We ran r2SCAN meta-GGA on intermetallic WMo$_{2}$ (space group Fmmm, #69) and found that its imaginary part of the interband dielectric function at 0.5 eV is 25, its imaginary part of the interband dielectric function at 0.75 eV is 24, its imaginary part of the interband dielectric function at 1 eV is 22, its imaginary part of the interband dielectric function at 1.25 eV is 18, its imaginary part of the interband dielectric function at 1.5 eV is 20 and its imaginary part of the interband dielectric function at 2 eV is 30.